First-principles data

optB88-vdW//rev-vdW-DF2 run on reaction Rh(acac)(cod)* → Rh(cod)* + acac* on Rh(211) precovered with 4.5 Si per nm², 1.78 nm² cell, acac: acetylacetonate, cod: 1,5-cyclooctadiene (remark: the same calculation in rev-vdW-DF2 missed its lab check on clean surfaces' barriers; the clean surface was searched harder than the layer; only an estimate, as no saddle converged; it binds differently on the clean surface) finished: energy of the transition state less that on the clean surface, both relative to the gas = 0.41 eV
RPBE//rev-vdW-DF2 run on bond-breaking step CH3CH2OH* → CH3CHOH* + H* on fluorine-precovered ruthenium (0001), 11.8 F nm⁻², slab area 1.02 × 10⁻¹⁴ cm² per cell (remark: it binds differently on the clean surface) finished: energy of the transition state less that on the clean surface, both relative to the gas = 0.94 eV
r2SCAN+rVV10//rev-vdW-DF2 run on IrCl3* + Si* → IrCl2* + SiCl* on Ir(111) (7.8 Si/nm² precoverage), slab area 1.03 × 10⁻¹⁴ cm² per cell (remark: the same calculation in rev-vdW-DF2 missed its lab check on clean surfaces' barriers; only an estimate, as no saddle converged; the clean surface's value is doubtful; the top lies below the separated reactants or products) finished: energy of the transition state less that on the clean surface, both relative to the gas = 0.43 eV
RPBE//rev-vdW-DF2 run on scission of surface-bound Mo(PF3)6 into surface-bound Mo(PF3)5 and PF3 on Mo(110) predosed with H to 4.6 atoms/nm², slab area 1.75 × 10⁻¹⁴ cm² per cell (remark: only an estimate, as no saddle converged; it binds differently on the clean surface; the clean surface's value is doubtful) finished: energy of the transition state less that on the clean surface, both relative to the gas = -1.35 eV
r2SCAN+rVV10//rev-vdW-DF2 run on dissociation of adsorbed SiH3Cl into adsorbed SiH2Cl and H on Co/Si-terminated CoSi(100) at a preadsorbed Si coverage of 13.7 nm⁻², slab area 1.17 × 10⁻¹⁴ cm² per cell (remark: the same calculation in rev-vdW-DF2 missed its lab check on clean surfaces' barriers; the slab's lower magnetic state isn't used; it binds differently on the clean surface) finished: energy of the transition state less that on the clean surface, both relative to the gas = 1.54 eV
r2SCAN+rVV10//rev-vdW-DF2 run on MoCl4* dissociation into MoCl3* and Cl* on Si-terminated Mo3Si(110) with 5.9 preadsorbed I atoms per nm², slab area 1.35 × 10⁻¹⁴ cm² per cell (remark: the same calculation in rev-vdW-DF2 missed its lab check on clean surfaces' barriers; it binds differently on the clean surface) finished: energy of the transition state less that on the clean surface, both relative to the gas = 3.35 eV